Simulation summary

* orthorhombic Nb₂Pt₃(110) surface (Immm, no. 71): the study of adsorption in HSE06+D4 (starting from r²SCAN's structures) adsorption energy of H by HSE06+D4 -1.00 eV, adsorption energy of CO by HSE06+D4 -2.45 eV, adsorption energy of H less that of CO by HSE06+D4 1.45 eV